NbVC (P3m1) | DFT (r2SCAN) | lattice parameter a 3.018 Å | c-axis lattice parameter 4.754 Å | density 6.901 g/cm3 | mean distance to the closest neighbouring atom 2.092 Å | mean Nb–neighbor distance (3 nearest neighbors) 2.186 Å
In4N3Cl3 (Cm) | revPBE (remark: doubtful: the gap is so narrow that the bands may be crossed or inverted) | calculated electronic band gap 0.14 eV
P-Cu2WS4 | PBE+D3(BJ) | average volume per atom 20.9 Å3/atom
MgPb2 (P-6m2), (11-20) facet, 6.9 Å thick layer | DFT (PBEsol) | work function φ 3.57 eV
TiSb2 (I4/mcm), (101) facet, 6.5 Å thick layer | DFT (PBEsol) | density of states N(E) averaged over approximately EF ± 0.2 eV 0.679 states/eV per atom
In2GaAlN4 (P3m1), (11-20) facet, 8.4 Å thick layer | PET-OMat-S (machine-learned potential) | E_surf 1.27 J/m²
WPtPd (Imm2), (100) facet, 5.5 Å thick layer | DFT (PBE) | density of states N(E) averaged over approximately EF ± 0.2 eV 0.529 states/eV per atom
PdNiSi2 (Pmc2_1), (010) facet, 5.8 Å thick layer | DFT (r2SCAN) (remark: doubtful: it includes the strain energy of another functional's geometry) | E_surf 1.83 J/m²
CdO (Fm-3m), (001) facet, 21.5 Å thick layer | AM05 | work function φ 4.98 eV
Zn5S3Se2 (R3m), (11-20) facet, 3.9 Å thick layer | DFT (r2SCAN) (remark: doubtful: it includes the strain energy of another functional's geometry) | E_surf 0.38 J/m²
marcasite FeTe2 (Pnnm), (010) surface, 9.4 Å film | DFT (PBE) (remark: doubtful) | E_surf 0.83 J/m²
GeBiSb3Te7 (P3m1), neutral Sb_Te (site 4 of 7), 36-atom cell, chemical potentials of the pure elements | DFT-LDA | ΔEf 0.76 eV
GeSSe (P3m1), I_S, 1 of 9 replaced | r²SCAN+rVV10 (remark: doubtful: it includes the strain energy of another functional's geometry) | substitution energy E_sub -0.06 eV
CoNiSi4 (P4/mmm) | SCAN | calculated electronic band gap 0.00 eV
Hf3SnSe8 (P-3m1) | PBE+D3(BJ) | density of states N(E) averaged over approximately EF ± 0.4 eV 0.173 states/eV per atom
Ni, (0001)-oriented film, thickness ~10 Å, Co replacing the outermost Ni atoms | DFT (r2SCAN) | work function φ 5.19 eV
SiGe2N4 (P2_1/m) | DFT-LDA | E_form -0.81 eV per atom
face-centered cubic Ru, neutral V_Ru, 27-atom cell, chemical potentials of the pure elements | DFT (PBE) | ΔEf 2.50 eV
4H-SiC (P6_3mc), (10-10) facet, 10.7 Å layer with hydrogen surface passivation | DFT (r2SCAN) | nucleus-to-nucleus film thickness excluding hydrogen atoms 9.741 Å | minimum interatomic distance excluding H atoms 1.872 Å
Ge (P43212), (001) surface, 5.3 Å film, hydrogen-capped | DFT (PBE) | ionization potential 5.21 eV
beta-GaN, (110) facet, 6.4 Å thick layer | DFT (PBE) | EA 4.25 eV [experimental value: GaN (P63mc): electron affinity = 4.11 eV (n-type)]
InGaAlSb3 (Imm2), (100) surface, 8.9 Å film | PBE+D3 | ionization potential 4.59 eV
Al2GaAs3 (P3m1), (11-20) facet, 4.0 Å thick layer | PBE0@PBE | EA 3.09 eV
Ga2NP (P3m1), Se_P, 1 of 9 replaced | DFT (r2SCAN) | substitution energy E_sub 0.04 eV